r²SCAN+rVV10 predicts that CsMo3Te3 (P63/m) (face: (1 0 0), rich: Cs) has a surface energy γ of the energetically favored (100) termination at the cesium-rich limit of 0.27 J m⁻².